DFT results

BaPbSn4 (P6/mmm) was studied in r²SCAN, where its volumetric mass density equals 7.30 g/cm³, its energy of cohesion equals 3.29 eV/atom and its density of states at the Fermi level equals 0.485 per eV per atom.

Within r2SCAN+D4, TaNbO5 (Cm) is found to have a volumetric mass density of 6.06 g/cm³ and an energy relative to competing phases of 22 meV/atom.

Within r²SCAN, CaBe2Ge2-type LaIr2Si2 is found to have a volumetric mass density of 10.93 g/cm³, an energy relative to competing phases of 23 meV/atom, an energy of cohesion of 6.61 eV/atom and a density of states at the Fermi level of 0.54 per eV per atom.

Within HSE06, Ca3YSbTe3 (Pm-3m) is found to have a volumetric mass density of 4.71 g/cm³ and an energy relative to competing phases of 174 meV/atom.

Rb3InAs2 (Ibam) was studied in r2SCAN+rVV10, where its volumetric mass density equals 4.00 g/cm³ and its energy of cohesion equals 2.46 eV/atom.

selenium monobromide (Pbcn) was studied in r2SCAN+rVV10, where its volumetric mass density equals 4.17 g/cm³, its energy relative to competing phases equals 22 meV/atom and its energy of cohesion equals 2.17 eV/atom.

Within r²SCAN, Ta3GaB4 (P-6m2) is found to have a volumetric mass density of 12.25 g/cm³, an energy relative to competing phases of 57 meV/atom, an energy of cohesion of 7.10 eV/atom and a density of states at the Fermi level of 0.29 per eV per atom.

CoAlSb (F-43m) was studied in PBEsol, where its volumetric mass density equals 7.00 g/cm³ and its density of states at the Fermi level equals 0.46 per eV per atom.

Within r2SCAN+D4, HgAlF4 (P-1) is found to have a volumetric mass density of 5.84 g/cm³ and an energy relative to competing phases of 39 meV/atom.

HfAuAl (P63/mmc) was studied in r2SCAN+rVV10, where its volumetric mass density equals 12.55 g/cm³, its energy of cohesion equals 5.32 eV/atom and its density of states at the Fermi level equals 0.59 per eV per atom.

NdRe4Si2 (Cmmm) was studied in PBEsol, where its volumetric mass density equals 13.42 g/cm³ and its density of states at the Fermi level equals 0.70 per eV per atom.

Within r²SCAN, SrMgZn4P4 (P-3m1) is found to have a volumetric mass density of 4.38 g/cm³, an energy relative to competing phases of 8 meV/atom and an energy of cohesion of 2.95 eV/atom.

Within r²SCAN, PdF2-type zinc difluoride is found to have a volumetric mass density of 5.44 g/cm³, an energy relative to competing phases of 33 meV/atom and an energy of cohesion of 3.63 eV/atom. In experiments on ZnF2 (P42/mnm), the density is 5 g/cm³ (298 K) and the cohesive energy is 3.63 eV per atom (heats of formation).

LiAgTe (Pnma) was studied in r²SCAN, where its volumetric mass density equals 5.51 g/cm³, its energy relative to competing phases equals 72 meV/atom and its energy of cohesion equals 2.82 eV/atom.

Si2TeSe3 (C2) was studied in r²SCAN, where its volumetric mass density equals 4.06 g/cm³, its energy relative to competing phases equals 24 meV/atom and its energy of cohesion equals 3.59 eV/atom.

Within PBE, TiVNiBe3 (R3m) is found to have a volumetric mass density of 4.71 g/cm³, an energy relative to competing phases of 16 meV/atom, an energy of cohesion of 4.70 eV/atom and a density of states at the Fermi level of 0.62 per eV per atom.

Within optB86b-vdW, Sr2CuO2Br (R-3m) is found to have a volumetric mass density of 4.39 g/cm³.

CaAg2Tl (Fm-3m) was studied in r²SCAN, where its volumetric mass density equals 8.62 g/cm³, its energy of cohesion equals 2.68 eV/atom and its density of states at the Fermi level equals 0.389 per eV per atom.

CuSeCl (C2/m) was studied in r2SCAN+rVV10, where its volumetric mass density equals 4.29 g/cm³, its energy of cohesion equals 3.09 eV/atom and its density of states at the Fermi level equals 0.461 per eV per atom.

SrYS2 (R-3m) was studied in r²SCAN, where its volumetric mass density equals 4.21 g/cm³, its energy relative to competing phases equals 29 meV/atom and its density of states at the Fermi level equals 0.35 per eV per atom.

Within r²SCAN, B2SeS (P3m1) is found to have a volumetric mass density of 3.43 g/cm³ and an energy of cohesion of 4.78 eV/atom.

Within r2SCAN+rVV10, tungsten disulphide (Pnnm) is found to have a volumetric mass density of 8.10 g/cm³, an energy relative to competing phases of 390 meV/atom, an energy of cohesion of 5.38 eV/atom and a density of states at the Fermi level of 0.44 per eV per atom. Experimentally, WS2 (P63/mmc) has a cohesive energy of 5.71 eV per atom (heats of formation). Experimentally, WS2 (hexagonal, P63/mmc) has a density of 7.6 g/cm³ (298 K).

Within r²SCAN, NaPdTe (P4/nmm) is found to have a volumetric mass density of 6.14 g/cm³, an energy relative to competing phases of 106 meV/atom, an energy of cohesion of 3.11 eV/atom and a density of states at the Fermi level of 0.69 per eV per atom.

Within r²SCAN, La6Pd13Cd4 (Im-3m) is found to have a volumetric mass density of 9.14 g/cm³, an energy relative to competing phases of -22 meV/atom, an energy of cohesion of 4.32 eV/atom and a density of states at the Fermi level of 0.32 per eV per atom.

Within r2SCAN+rVV10, W2O3Br4 (C2/m) is found to have a volumetric mass density of 6.19 g/cm³, an energy of cohesion of 4.84 eV/atom and a density of states at the Fermi level of 0.231 per eV per atom.

Within r²SCAN, AgCdAsO4 (Fdd2) is found to have a volumetric mass density of 6.25 g/cm³, an energy relative to competing phases of -13 meV/atom and an energy of cohesion of 3.78 eV/atom.

Within r2SCAN+rVV10, Cs3PdH3 (P4/mmm) is found to have a volumetric mass density of 4.38 g/cm³, an energy relative to competing phases of 46 meV/atom and an energy of cohesion of 2.24 eV/atom.

NaSrPt2H6 (P4/mmm) was studied in r²SCAN, where its volumetric mass density equals 8.16 g/cm³, its energy relative to competing phases equals 60 meV/atom, its energy of cohesion equals 3.32 eV/atom and its density of states at the Fermi level equals 0.12 per eV per atom.

beta-alumina-type CuAl11O17 was studied in r²SCAN, where its volumetric mass density equals 3.49 g/cm³, its energy relative to competing phases equals 88 meV/atom and its energy of cohesion equals 6.24 eV/atom.

Within r2SCAN+D4, HfTe4Cl6 (P-1) is found to have a volumetric mass density of 4.35 g/cm³ and an energy relative to competing phases of 4 meV/atom.

ThBeB (P63/mmc) was studied in r²SCAN, where its volumetric mass density equals 8.97 g/cm³, its energy of cohesion equals 5.52 eV/atom and its density of states at the Fermi level equals 0.665 per eV per atom.

NaHgSb (F-43m) was studied in r²SCAN, where its volumetric mass density equals 6.86 g/cm³, its energy relative to competing phases equals 67 meV/atom, its energy of cohesion equals 1.65 eV/atom and its density of states at the Fermi level equals 0.02 per eV per atom.